DFT results

| compound | case | theory | remark | result |
|---|---|---|---|---|
| gaseous GeCl4(NHMe2)⁺ | doublet, in loosely held pieces, cation of: tetrachloro(dimethylamine)germanium | ωB97X-D3(BJ) | - | shortest d(Ge–Cl) 2.086 Å; Ge-N internuclear distance 4.123 Å |
| gas-phase reaction SiH3(nPr) → SiH3 + nPr | - | a collision-limit estimate on ωB97M(2)//PBE0-D3(BJ) | not checked against measurements | upper bound on log10(k∞/s⁻¹) at 200 °C -20.7; upper bound on log10(k∞/s⁻¹) at 300 °C -13.8; upper bound on log10(k∞/s⁻¹) at 400 °C -8.9 |
| the reaction Mo(NH2)F2* → Mo(HF)(NH)F* on Mo/N-terminated β-Mo2N(001) | - | r2SCAN+rVV10//rev-vdW-DF2 | this method puts whole depositions too far uphill | ΔE_rxn (species adsorbed separately) 1.45 eV |
| Ruddlesden-Popper-type Ca3Hf2O7 | (001) film at 0% biaxial strain, space group Cmc21, the ideal Ruddlesden-Popper cell's axes a ≤ b, single domain at 0 K and fixed strain | r2SCAN+rVV10 with PBEsol's Born charges and ε∞ | not checked against measurements | average static permittivity ⟨ε_s⟩ 20.9; out-of-plane static dielectric constant 18.7; ε_a(0) 22.0; static permittivity in the b direction 22.0; static relative permittivity along the c axis 18.7 |